Calculated properties

At the HSE06 ΔSCF on r²SCAN+rVV10 geometries level, a surface O atom (bonded to 2 Hf, and to C of the adsorbate; 0.7 Å below the adsorbate-free surface's top heavy atom) beside intact adsorbed W(CO)6 on monoclinic HfO$_{2}$($\bar{1}$11) hydroxylated to 2.3 bridged and 2.3 terminal OH groups/nm² (coverage 0.76 per nm²) (remark: its lab check passed, but had no case like this; a bond of the surface opens) shows a core-level O 1s binding energy (from the vacuum level of the adsorbate-free surface, calibrated to one measured line) of 536.70 eV and a core-level O 1s binding-energy shift (relative to the substrate's own line) of 1.51 eV.
According to r²SCAN ΔSCF on r²SCAN+rVV10 geometries, a surface O atom (bonded to 2 Al, and to Mo of the adsorbate; level with the adsorbate-free surface's top heavy atom; one of 3 alike) beside the adsorbed product of the step O-H* + (O)2MoF4* → (O)3MoF3* + HF (earlier: MoF6 binds at O-H and loses F as HF, then the grafted group loses F as HF to another O-H) on surface-hydroxylated (0001) α-Al$_{2}$O$_{3}$ (areal density of bridging OH = 15.3 nm⁻²) (coverage 0.73 per nm²) (remark: its lab check passed, but had no case like this; the product may have lower forms) has a core-level O 1s binding energy (from the vacuum level of the adsorbate-free surface, calibrated to one measured line) of 534.95 eV, a core-level O 1s binding-energy shift (relative to the substrate's own line) of 0.71 eV, an initial-state part of the O 1s shift (relative to the substrate's own line) of 1.43 eV and a final-state (screening) part of the O 1s shift (relative to the substrate's own line) of -0.72 eV.
At the HSE06 ΔSCF on r²SCAN+rVV10 geometries level, an O atom (in C5H10O2; bonded to H and C) of reacted tBuCOOH (turned into C6H13O2 (with CH3 from the slab, on Si)) on amorphous SiO2 with 4.1 Si-CH3 per nm² (coverage 0.69 per nm²) (remark: its lab check passed, but had no case like this; one small patch, and a learned potential made the glass; other products may be lower) shows a core-level O 1s binding energy (from the vacuum level of the adsorbate-free surface, calibrated to one measured line) of 537.81 eV and a core-level O 1s binding-energy shift (relative to the substrate's own line) of 0.54 eV.
At the HSE06 ΔSCF on r²SCAN+rVV10 geometries level, an O atom (bonded to C; one of 6 alike) of gaseous hexacarbonylmolybdenum (Mo(CO)6) (isolated molecule) (remark: its lab check passed, but lacked some of these elements) shows a core-level O 1s binding energy (from the vacuum level, calibrated to one measured line) of 539.79 eV and a core-level O 1s binding-energy shift (relative to O bonded to 2 H in gaseous H2O) of -0.11 eV.
At the PBEsol ΔSCF on r²SCAN geometries level, an O atom (bonded to 3 Hf at 2.04 to 2.27 Å; 3.5 Å into the amorphous HfO2 from the electrode's outer plane) in a stack of pair of W(110) electrodes separated by amorphous HfO$_{2}$ (remark: atoms' shifts narrowly missed their lab check; one small model of the interface; the stack has a lower, rebuilt form; the oxide's binding energies are probably too high) shows a core-level O 1s binding energy (from the Fermi level, calibrated to one measured line) of 531.04 eV.
At the r²SCAN ΔSCF on r²SCAN+rVV10 geometries level, a surface O atom (bonded to 2 H and Al; donating an H bond to Cl, donating an H bond to O; level with the adsorbate-free surface's top heavy atom) beside intact adsorbed HfCl4 on AlN(0001) with 75% OH and 25% H$_{2}$O on the top-layer Al sites (coverage 1.00 per nm²) (remark: its lab check passed, but had no case like this; the slab has an unscreened polarization field; the surface is metastable, as it has a lower form; the slab's own field lowers the top's lines by roughly 0.55 eV against the substrate's; at best metastable, as a reacted form is lower; a bond of the surface opens) shows a core-level O 1s binding energy (from the vacuum level of the adsorbate-free surface, calibrated to one measured line) of 537.77 eV.
At the PBEsol ΔSCF on r²SCAN+rVV10 geometries level, a surface O atom (bonded to H and Zr; accepting 2 H bonds from O; 0.3 Å below the surface's top heavy atom; one of 3 alike) of hydroxylated m-ZrO$_{2}$($\bar{1}$11) with 2.3 terminal OH, 2.3 bridging OH and 2.3 H$_{2}$O per nm² (remark: its lab check passed, but had no case like this) shows a core-level O 1s binding energy (from the vacuum level, calibrated to one measured line) of 535.91 eV and a core-level O 1s binding-energy shift (relative to the substrate's own line) of 1.25 eV.
According to PBEsol ΔSCF on r²SCAN+rVV10 geometries, a surface O atom (bonded to 2 H and Zn; donating an H bond to Cl, donating 2 H bonds to O; 0.2 Å below the adsorbate-free surface's top heavy atom) beside reacted ClF3 (split into ClF2O (with O from the slab, on In) and F (on In)) on amorphous InGaZnO4 with 6.9 OH per nm² (coverage 0.86 per nm²) (remark: its lab check passed, but had no case like this; one small patch, and a learned potential made the glass; the surface is metastable, as it has a lower form; other products may be lower) has a core-level O 1s binding energy (from the vacuum level of the adsorbate-free surface, calibrated to one measured line) of 537.92 eV and a core-level O 1s binding-energy shift (relative to the substrate's own line) of 3.28 eV.
At the RPBE ΔSCF on r²SCAN+rVV10 geometries level, an O atom (in C5O5W; bonded to C; one of 2 alike) of the adsorbed product of the step W(CO)6 → W(CO)5* + CO* on bare Mo(110) (coverage 0.89 per nm²) (remark: its lab check passed, but had no case like this; the product may have lower forms) shows a core-level O 1s binding energy (from the Fermi level, calibrated to one measured line) of 532.37 eV.
At the r²SCAN ΔSCF level, an O atom (bonded to 1 Al at 1.88 Å and 3 Mo at 2.06 to 2.17 Å; 1.2 Å outside the electrode's outer plane) in a stack of Mo(110)/amorphous Al$_{2}$O$_{3}$/Mo(110) with an excess of 6.2 O atoms nm⁻² (remark: atoms' shifts narrowly missed their lab check; one small model of the interface; the stack has a lower, rebuilt form; the oxide's binding energies are probably too high) shows a core-level O 1s binding energy (from the Fermi level, calibrated to one measured line) of 530.91 eV.
According to r²SCAN ΔSCF on r²SCAN+rVV10 geometries, a surface O atom (bonded to Ru, and to Si of the adsorbate; 0.8 Å above the adsorbate-free surface's top heavy atom) beside reacted SiHCl3 (split into Cl2Si (on O and Ru), H (on Ru) and Cl (on Ru)) on O(2×2)/Ru(0001) surface with hcp-site O at 1/4 ML coverage (coverage 0.99 per nm²) (remark: its lab check passed, but had no case like this; other products may be lower) has a core-level O 1s binding energy (from the Fermi level, calibrated to one measured line) of 529.21 eV.
At the HSE06 ΔSCF on r²SCAN+rVV10 geometries level, an O atom (in OH; bonded to H, and to Si of the surface; donating an H bond to O) of reacted H2O2 (split into OH (with H from the slab, on Si) and H2O (with no bond to the surface)) on 4H-SiC(0001):H (one H on every first-layer Si) (coverage 1.02 per nm²) (remark: other products may be lower) shows a core-level O 1s binding energy (from the vacuum level of the adsorbate-free surface, calibrated to one measured line) of 536.51 eV.
At the HSE06 ΔSCF on r²SCAN+rVV10 geometries level, a surface O atom (bonded to Si, and to Si of the adsorbate; level with the adsorbate-free surface's top heavy atom) beside the adsorbed product of the step O-H* + SiMe3(NMe2) → O-SiMe3* + HNMe2 on Si(100)-(2×1) with every dimer capped by one OH and one H, the OH groups aligned on one side of the row (coverage 0.85 per nm²) (remark: its lab check passed, but had no case like this; the product may have lower forms) shows a core-level O 1s binding energy (from the vacuum level of the adsorbate-free surface, calibrated to one measured line) of 535.69 eV.
According to RPBE ΔSCF on r²SCAN+rVV10 geometries, an O atom (bonded to H and C, and to Al of the surface) of intact adsorbed CF3COOH on bare NiAl(110) (coverage 1.08 per nm²) (remark: its lab check passed, but had no case like this) has a core-level O 1s binding energy (from the Fermi level, calibrated to one measured line) of 532.90 eV.
At the r²SCAN ΔSCF on r²SCAN+rVV10 geometries level, an O atom (in C2H4O; bonded to C, and to Si of the surface) of reacted MeCHO (inserted into a surface Si-N bond) on amorphous Si3N4 with 4.3 NH2 and 4.3 NH per nm² (coverage 0.86 per nm²) (remark: its lab check passed, but had no case like this; one small patch, and a learned potential made the glass; the surface is metastable, as it has a lower form; other products may be lower) shows a core-level O 1s binding energy (from the vacuum level of the adsorbate-free surface, calibrated to one measured line) of 535.35 eV.
According to LAK ΔSCF on r²SCAN geometries, an O atom (bonded to 2 Si at 1.60 to 1.63 Å with an angle of 156°; 2.5 Å from the defect's centre; 4.5 Å into the amorphous SiO2 from the electrode's outer plane) at F on O's site (2.1 Å into the amorphous SiO2 from the electrode's outer plane) in a stack of amorphous layers of HfO$_{2}$ and SiO$_{2}$ between TiN(001) contacts with 1.7 × 10¹⁴ cm⁻² of additional oxygen (remark: atoms' shifts narrowly missed their lab check; one small model of the interface; the oxide's binding energies are probably too high) has a core-level O 1s binding energy (from the Fermi level, calibrated to one measured line) of 533.36 eV.